Calculated properties

Compound & System & Method & Remark & Result \\
\hline
thermal ALD of NiAl on Al-terminated NiAl(100) from Ni(EtCp)2, then Al(CH3)3, then H2 & doses: 10 Pa for 2 s then 100 Pa for 10 s then 100 Pa for 10 s, with 5 s purges & a mean-field microkinetic model on rev-vdW-DF2 (worse than guessing on published processes) & this model missed its lab check; the model has no sink for the precursor's carbon, so any that stays limits growth; the cycles deposit an excess of the co-reactant's metal, with solid C favoured; the co-reactant alone keeps depositing its own metal & net Al deposition per ALD cycle at 400 °C 3.9 atoms/nm²; net Ni deposition per ALD cycle at 400 °C 0.00 atoms/nm² \\
orthorhombic (Pca2_1) HfO$_2$(001) ferroelectric capacitor with W(110) electrodes at zero bias & 8 cation planes thick, bcc W strained to fit the film, abrupt single-domain model, polarization counted from cubic fluorite, with 1 O removed for each outermost cation at its top interface & LDA on r2SCAN+rVV10 geometries & not checked against measurements; such voltages were far off in lab checks, mostly with the wrong sign & built-in bias V$_{bi}$ (TE minus BE electron barrier, D = 0) -0.71 V \\
slab of Si(110) whose top-layer atoms are each capped with one H & etch step (*Si)(*SiH)SiF2 + HF(g) + HF(g) → (*Si)SiF3 + *SiH2 + HF(g) (HF breaking the Si-Si chain bond, with a second HF as the proton's relay; once the site has reacted with 1 HF), 1.25 nm² cell & r2SCAN+rVV10 & - & ZPVE correction to ΔE$_{coads}$ of the two molecules in the pre-reaction state 0.15 eV \\
amorphous In-Ga oxide (In:Ga = 3:1) & O atom (bonded to 3 In and 1 Ga; 3.78 Å from the defect) at an O vacancy (charge 0; the missing O was bonded to 3 In and 1 Ga; nearest metals In at 1.8 Å, In at 2.0 Å, Ga at 2.1 Å, In at 2.7 Å and Ga at 3.7 Å) & HSE06 on r2SCAN geometries & such values missed their lab check; a learned potential made the glass; it may ionize in a larger cell & ¹⁷O quadrupolar coupling constant C_Q 1.93 MHz \\
bixbyite In$_2$O$_3$(111) ALD starting surface with 3.4 bridging hydroxyls (OH) per nm² & reaction O-H* + SnMe(NMe2)3 → O-SnMe(NMe2)2* + HNMe2 (first ligand exchange), 1.78 nm² cell & r2SCAN+rVV10 & - & formed Sn-O bond length in the final state (FS) 2.55 Å \\
gaseous Zr(tBu)(OMe)2 & name: (tert-butyl)dimethoxozirconium & ωB97M-V//ωB97X-D3(BJ) & not checked against measurements & adiabatic electron affinity E$_{ea}$ 0.24 eV \\
corundum (Al$_2$O$_3$) & magnesium–carbon defect pair (Mg$_{\mathrm{Al}}$–C$_{\mathrm{Al}}$), in its lowest form at each charge & r2SCAN & not checked against measurements & relaxation volume of the defect with charge +1, electron chemical potential at the VBM 6.6 Å3; ΔV$_{rel}$ (q = +1, E$_F$ = E$_C$) 14.6 Å3 \\
InP(110) surface without adsorbates & recoil ejection of P from the surface, kick 25° from the outward normal at a random open azimuth to the P atom, which has 3 P-In bonds to the surface and lies 0.01 Å below the highest atom, 1.47 nm² cell at 0 K, one trajectory after a recoil of 7.278 eV & r2SCAN molecular dynamics & - & upward displacement of the P atom at 9.49 fs 0.57 Å; upward displacement of the P atom at 18.42 fs 1.05 Å; upward displacement of the P atom at 28.58 fs 1.53 Å; upward displacement of the P atom at 42.19 fs 2.05 Å; upward displacement of the P atom at 57.36 fs 2.52 Å; upward displacement of the P atom at 79.19 fs 3.03 Å \\
monoclinic ZrO$_2$ & tantalum–chlorine defect pair (Ta$_{\mathrm{Zr}}$–Cl$_{\mathrm{O}}$), in its lowest form at each charge & HSE06 & the supercell may bias an open shell's anisotropy; not checked against measurements & thermodynamic transition level ε(0/-2) relative to the valence band maximum at a hydrostatic volumetric strain of -1.5% 5.125 eV; thermodynamic transition level ε(0/-2) relative to the valence band maximum at a hydrostatic volumetric strain of +1.5% 5.022 eV; defect level E(0/-2) − E$_v$, (001) biaxial strain of -2% 5.297 eV; defect level E(0/-2) − E$_v$, (001) biaxial strain of +2% 4.894 eV; CTL (0/-2) referenced to the valence band edge at -1% strain, uniaxial loading along [100] 5.129 eV; CTL (0/-2) referenced to the valence band edge at +1% strain, uniaxial loading along [100] 5.002 eV \\
HfO$_2$ film on the Si(001) substrate & added O atom (bonded to 1 Si at 1.60 Å and 1 Hf at 2.08 Å with an angle of 162°; 0.6 Å into the amorphous HfO2 from the interface) at a Si dangling bond (backed by three Si) with added O (charge -1; 0.1 Å into the amorphous HfO2 from the interface) in a stack & HSE06 & one small model of the interface & q$_{IAO}$(O) in the ground state -0.87 e \\
single Mg impurity atom in a borosilicate glass of composition four B to 15 Si & Fermi level at mid-gap & r2SCAN & not checked against measurements; the glass is a bond-switching model & preferred charge state 2 e \\
polar orthorhombic ZrO$_2$ (space group 29) with cation-site Lu at 6.25% and compensating O vacancies on 1.56% of the O sublattice & (111) film at +2% biaxial strain, one quasi-random Zr30Lu2O63 cell, uniform polarization reversal with the polar and spacer layers swapping roles & PBEsol & not checked against measurements & barrier height for polarization switching 17.0 meV per formula unit; energy difference between the reversed and initial states at fixed dopant positions 7.4 meV per formula unit; P$_{sp}$ (half the switching charge along c) 42.4 μC cm⁻² \\